Calculated properties

Within r²SCAN+rVV10 shifted to the HSE06 gap, Eu2Rb2SbAs (space group P4mm) is found to have a refractive index at long wavelengths of 2.51, an electronic permittivity of 6.30, a refractive index at 589 nm of 2.19, a birefringence at long wavelengths of 0.178, a birefringence at 589 nm of 0.251 and an onset of direct absorption at 1 per μm of 1.53 eV.
KHTeOF4 (space group P2_1) was studied in r²SCAN shifted to the HSE06 gap, where its refractive index at long wavelengths equals 1.55, its electronic permittivity equals 2.39, its refractive index at 589 nm equals 1.56, its birefringence at long wavelengths equals 0.073, its birefringence at 589 nm equals 0.078 and its Abbe number equals 48.
TbSeBr (space group Pmmn) was studied in r²SCAN+rVV10 shifted to the HSE06 gap, where its refractive index at long wavelengths equals 2.23, its electronic permittivity equals 4.98, its refractive index at 589 nm equals 2.35, its birefringence at long wavelengths equals 0.193, its birefringence at 589 nm equals 0.265 and its Abbe number equals 13.
Within r²SCAN shifted to the HSE06 gap, GeB3 (space group Imma) is found to have a refractive index at long wavelengths of 3.15, an electronic permittivity of 9.95, a refractive index at 589 nm of 3.47, a birefringence at long wavelengths of 0.430, a birefringence at 589 nm of 0.619 and an onset of direct absorption at 1 per μm of 2.70 eV.
In2BaSi3O10 (space group P2_1/m) was studied in r²SCAN shifted to the HSE06 gap, where its refractive index at long wavelengths equals 1.74, its electronic permittivity equals 3.02, its refractive index at 589 nm equals 1.76, its birefringence at long wavelengths equals 0.008, its birefringence at 589 nm equals 0.009 and its Abbe number equals 56.
Within r²SCAN+rVV10 shifted to the HSE06 gap, HgGdKS3 (space group Cmcm) is found to have a refractive index at long wavelengths of 2.32, an electronic permittivity of 5.40, a refractive index at 589 nm of 2.46, a birefringence at long wavelengths of 0.184, a birefringence at 589 nm of 0.219 and a Abbe number of 11.
BiMgO(AsO4) (space group P-1) was studied in r²SCAN shifted to the HSE06 gap, where its refractive index at long wavelengths equals 1.95, its electronic permittivity equals 3.79, its refractive index at 589 nm equals 1.99, its birefringence at long wavelengths equals 0.072, its birefringence at 589 nm equals 0.078 and its Abbe number equals 31.
CaFeSnP3O12 (space group R3c) was studied in r²SCAN+U shifted to the HSE06 gap, where its refractive index at long wavelengths equals 1.67, its electronic permittivity equals 2.79, its refractive index at 589 nm equals 1.70, its birefringence at long wavelengths equals 0.021, its birefringence at 589 nm equals 0.019 and its Abbe number equals 34.
MnSr2BaBr8 (space group P2/m) was studied in r²SCAN+U+rVV10 shifted to the HSE06 gap, where its refractive index at long wavelengths equals 1.77, its electronic permittivity equals 3.15, its refractive index at 589 nm equals 1.81, its birefringence at long wavelengths equals 0.026, its birefringence at 589 nm equals 0.027 and its Abbe number equals 33.
Within r²SCAN shifted to the HSE06 gap, monoclinic PrAl3B4O12 is found to have a refractive index at long wavelengths of 1.73, an electronic permittivity of 3.00, a refractive index at 589 nm of 1.75, a birefringence at long wavelengths of 0.073, a birefringence at 589 nm of 0.075 and a Abbe number of 75.
Within r²SCAN shifted to the HSE06 gap, AlScO3 perovskite (space group Pnma) is found to have a refractive index at long wavelengths of 1.94, an electronic permittivity of 3.75, a refractive index at 589 nm of 1.96, a birefringence at long wavelengths of 0.045, a birefringence at 589 nm of 0.049 and a Abbe number of 51.
Within r²SCAN+rVV10 shifted to the HSE06 gap, C9H15BN8 (space group P-1) is found to have a refractive index at long wavelengths of 1.66, an electronic permittivity of 2.75, a refractive index at 589 nm of 1.68, a birefringence at long wavelengths of 0.163, a birefringence at 589 nm of 0.174 and a Abbe number of 40.
TlFeMo2O8 (space group Pnma) was studied in r²SCAN+U shifted to the HSE06 gap, where its refractive index at long wavelengths equals 2.09, its electronic permittivity equals 4.39, its refractive index at 589 nm equals 2.17, its birefringence at long wavelengths equals 0.020, its birefringence at 589 nm equals 0.018 and its Abbe number equals 19.
Within r²SCAN shifted to the HSE06 gap, TiTl2Ge3O9 (space group P6_3/m) is found to have a refractive index at long wavelengths of 2.01, an electronic permittivity of 4.05, a refractive index at 589 nm of 2.07, a birefringence at long wavelengths of 0.032, a birefringence at 589 nm of 0.034 and a Abbe number of 23.
BiF4 (space group I4/mmm) was studied in r²SCAN+rVV10 shifted to the HSE06 gap, where its refractive index at long wavelengths equals 1.80, its electronic permittivity equals 3.24, its refractive index at 589 nm equals 1.93, its birefringence at long wavelengths equals 0.170, its birefringence at 589 nm equals 0.292 and its onset of direct absorption at 1 per μm equals 2.80 eV.
Within r²SCAN shifted to the HSE06 gap+SOC, YbH2 (space group Pnma) is found to have a refractive index at long wavelengths of 3.23, an electronic permittivity of 10.4, a refractive index at 589 nm of 4.48, a birefringence at long wavelengths of 0.115, a birefringence at 589 nm of 0.369 and an onset of direct absorption at 1 per μm of 1.69 eV.
Pu3InCs2O12 (space group R-3m) was studied in r²SCAN shifted to the HSE06 gap, where its refractive index at long wavelengths equals 2.19, its electronic permittivity equals 4.82, its refractive index at 589 nm equals 2.64, its birefringence at long wavelengths equals 0.190, its birefringence at 589 nm equals 0.919 and its onset of direct absorption at 1 per μm equals 2.13 eV.
AlTlTe2 (space group I4/mcm) was studied in r²SCAN+rVV10 shifted to the HSE06 gap, where its refractive index at long wavelengths equals 3.14, its electronic permittivity equals 9.84, its refractive index at 589 nm equals 3.76, its birefringence at long wavelengths equals 0.060, its birefringence at 589 nm equals 0.082 and its onset of direct absorption at 1 per μm equals 1.54 eV.
Within r²SCAN+rVV10 shifted to the HSE06 gap, CdSeCl (space group P2/m) is found to have a refractive index at long wavelengths of 2.18, an electronic permittivity of 4.76, a refractive index at 589 nm of 2.32, a birefringence at long wavelengths of 0.199, a birefringence at 589 nm of 0.262 and an onset of direct absorption at 1 per μm of 2.65 eV.
Cr6PdS8 (space group R-3) was studied in r²SCAN shifted to the HSE06 gap, where its refractive index at long wavelengths equals 3.89, its electronic permittivity equals 15.1, its refractive index at 589 nm equals 3.47, its birefringence at long wavelengths equals 0.081, its birefringence at 589 nm equals 0.615 and its onset of direct absorption at 1 per μm equals 0.87 eV.
Within r²SCAN+U shifted to the HSE06 gap, UGa2SrBr8 (space group P2/m) is found to have a refractive index at long wavelengths of 1.93, an electronic permittivity of 3.71, a refractive index at 589 nm of 2.07, a birefringence at long wavelengths of 0.109, a birefringence at 589 nm of 0.223 and an onset of direct absorption at 1 per μm of 2.24 eV.
BiTb3Rb4S8 (space group R-3m) was studied in r²SCAN+rVV10 shifted to the HSE06 gap, where its refractive index at long wavelengths equals 2.27, its electronic permittivity equals 5.14, its refractive index at 589 nm equals 2.39, its birefringence at long wavelengths equals 0.131, its birefringence at 589 nm equals 0.169 and its Abbe number equals 14.
BNH2F2 (space group Cmc2_1) was studied in r²SCAN+rVV10 shifted to the HSE06 gap, where its refractive index at long wavelengths equals 1.49, its electronic permittivity equals 2.21, its refractive index at 589 nm equals 1.49, its birefringence at long wavelengths equals 0.017, its birefringence at 589 nm equals 0.017 and its Abbe number equals 130.
K2Mn2S3O12 (space group P2_13) was studied in r²SCAN+U shifted to the HSE06 gap, where its refractive index at long wavelengths equals 1.60, its electronic permittivity equals 2.56, its refractive index at 589 nm equals 1.61, its Abbe number equals 72, its onset of direct absorption at 1 per μm equals 6.51 eV and its calculated onset above band gap equals 0.49 eV. Experimentally, K2Mn2S3O12 (P213) has a refractive index of 1.62 (at 450-650 nm).
Within r²SCAN+rVV10 shifted to the HSE06 gap, UK2O2Br4 (space group C2/m) is found to have a refractive index at long wavelengths of 1.79, an electronic permittivity of 3.21, a refractive index at 589 nm of 1.84, a birefringence at long wavelengths of 0.087, a birefringence at 589 nm of 0.127 and a Abbe number of 20.
Mg2CaI6 (space group C2/m) was studied in r²SCAN shifted to the HSE06 gap+SOC, where its refractive index at long wavelengths equals 2.01, its electronic permittivity equals 4.06, its refractive index at 589 nm equals 2.08, its birefringence at long wavelengths equals 0.035, its birefringence at 589 nm equals 0.042 and its Abbe number equals 23.
BaKSeBr (space group P4/mmm) was studied in r²SCAN+rVV10 shifted to the HSE06 gap, where its refractive index at long wavelengths equals 1.93, its electronic permittivity equals 3.72, its refractive index at 589 nm equals 2.01, its birefringence at long wavelengths equals 0.102, its birefringence at 589 nm equals 0.135 and its Abbe number equals 15.
HfNa2Ge2O7 (space group P-1) was studied in r²SCAN shifted to the HSE06 gap, where its refractive index at long wavelengths equals 1.72, its electronic permittivity equals 2.96, its refractive index at 589 nm equals 1.74, its birefringence at long wavelengths equals 0.044, its birefringence at 589 nm equals 0.047 and its Abbe number equals 48.
MgCsPS4 (space group P2_1/m) was studied in r²SCAN+rVV10 shifted to the HSE06 gap, where its refractive index at long wavelengths equals 2.11, its electronic permittivity equals 4.45, its refractive index at 589 nm equals 2.18, its birefringence at long wavelengths equals 0.053, its birefringence at 589 nm equals 0.065 and its Abbe number equals 22.
C20H36N6NiS2 (space group P-1) was studied in r²SCAN+rVV10 shifted to the HSE06 gap, where its refractive index at long wavelengths equals 1.74, its electronic permittivity equals 3.01, its refractive index at 589 nm equals 1.77, its birefringence at long wavelengths equals 0.259, its birefringence at 589 nm equals 0.289 and its Abbe number equals 31.
CsTiBr3 (space group C2/m) was studied in r²SCAN+U+rVV10 shifted to the HSE06 gap, where its refractive index at long wavelengths equals 1.87, its electronic permittivity equals 3.50, its refractive index at 589 nm equals 1.94, its birefringence at long wavelengths equals 0.091, its birefringence at 589 nm equals 0.179 and its onset of direct absorption at 1 per μm equals 2.71 eV.
Ag6Ge2O7 (space group P2_1) was studied in r²SCAN shifted to the HSE06 gap, where its refractive index at long wavelengths equals 2.25, its electronic permittivity equals 5.07, its refractive index at 589 nm equals 2.47, its birefringence at long wavelengths equals 0.058, its birefringence at 589 nm equals 0.146 and its onset of direct absorption at 1 per μm equals 1.77 eV.